Computed values

1. orthorhombic CsRbLi2Br4 (Imm2), +2.4% shear strain between [100] and [010]: vdW-DF-C09 electron band mass 0.36 m_e
2. milotaite (PdSbSe): r2SCAN E_f -0.4 eV per atom
3. HfZrNbSe6 (P3m1): PET-OMat-S (machine-learned potential) (remark: doubtful: it relaxed to a cell whose proportions differ from the given one's by over 8%) min. optical phonon freq. at Γ (imag. as negative) 44.28 cm-1
4. monoclinic Cs2Rb2AuBr2Cl (P2/m): HSE06 E_f -1.5 eV per atom